Crystal	Symmetry	System	Theory	Remark	Result
Ag2B2SeTe3	C2, monoclinic	-	HSE	-	computed smallest direct gap 1.817 eV; hole effective mass (harmonic mean over directions) 0.237 m₀
AsNiY	P-6m2, hexagonal	-	HSE	-	ΔHf -1.24 eV per atom
Br4ClCs2OTa	I4mm, tetragonal	-	MACE-MPA-0 (machine-learned potential)	-	ΔHf -1.82 eV per atom
As2B3GaSb2	Cm, monoclinic	+2% uniaxial strain along [010], other dimensions held	r²SCAN	doubtful: differences from other cells or methods may come from unequal k-meshes, smearings or other settings; without LO-TO splitting	highest optical phonon frequency at Γ 618 cm⁻¹